Compound; Symmetry; Method; Result
Ba2ThO4; Pbca, no. 61; the study of doping limits (r2SCAN, against HSE06's band edges); p-type doping limit above the VBM 0.85 eV
inverse spinel MgIn2O4; P4122, no. 91; the study of doping limits (r2SCAN, against HSE06's band edges); "p-type doping limit above the VBM 2.01 eV; n-type pinning energy below the CBM -0.77 eV"
Zn2SiTe4; I-42m, no. 121; the study of doping limits (r2SCAN+rVV10, against HSE06's band edges); "p-type doping limit above the VBM 0.22 eV; n-type pinning energy below the CBM 0.659 eV"
BaSiP2; I-42d; the study of doping limits (r2SCAN+rVV10, against HSE06's band edges); "p-type doping limit above the VBM -0.52 eV; n-type pinning energy below the CBM -0.11 eV"
ZnIn2SnO6; Ibca; the study of doping limits (r2SCAN, against HSE06's band edges); "p-type doping limit above the VBM 2.14 eV; n-type pinning energy below the CBM -0.82 eV"
stannite-type Cu2HgSnSe4; -; the study of doping limits (r2SCAN, against HSE06's band edges); "p-type doping limit above the VBM 0.16 eV; n-type pinning energy below the CBM -0.351 eV"
Mg2CdSe3; Cmc21, no. 36; the study of doping limits (r2SCAN+rVV10, against HSE06's band edges); "p-type doping limit above the VBM 0.18 eV; n-type pinning energy below the CBM -0.24 eV; max(n-type doping limit below CBM, p-type doping limit above VBM) 0.18 eV"
Ba3Al2P4; C2/c, no. 15; the study of doping limits (r2SCAN+rVV10, against HSE06's band edges); "p-type doping limit above the VBM -0.01 eV; n-type pinning energy below the CBM -0.34 eV"
Bi2Sn2Te5; P-3m1; the study of doping limits (r2SCAN+rVV10, against HSE06's band edges); "p-type doping limit above the VBM -0.07 eV; n-type pinning energy below the CBM 0.394 eV"
PbBiSe2F; P4/nmm; the study of doping limits (r2SCAN+rVV10, against HSE06's band edges); "p-type doping limit above the VBM 0.70 eV; n-type pinning energy below the CBM 0.01 eV"
MgZnS2; I-42d, no. 122; the study of doping limits (r2SCAN, against HSE06's band edges); "p-type doping limit above the VBM 0.15 eV; n-type pinning energy below the CBM 0.163 eV"
TlYTe2; R-3m, no. 166; the study of doping limits (r2SCAN+rVV10, against HSE06's band edges); "p-type doping limit above the VBM -1.05 eV; n-type pinning energy below the CBM 0.36 eV; max(n-type doping limit below CBM, p-type doping limit above VBM) 0.36 eV"
AgZn2O(BO3); P21/c, no. 14; the study of doping limits (r2SCAN, against HSE06's band edges); p-type doping limit above the VBM 0.97 eV
MgCdSi2P4; I-4; the study of doping limits (r2SCAN, against HSE06's band edges); "p-type doping limit above the VBM 0.25 eV; n-type pinning energy below the CBM -0.21 eV"
rhombohedral perovskite KNbO3; -; the study of doping limits (r2SCAN, against HSE06's band edges); "p-type doping limit above the VBM 1.13 eV; n-type pinning energy below the CBM -0.94 eV"
TiGeO4; I41md; the study of doping limits (r2SCAN+rVV10, against HSE06's band edges); "p-type doping limit above the VBM 1.00 eV; n-type pinning energy below the CBM -0.27 eV"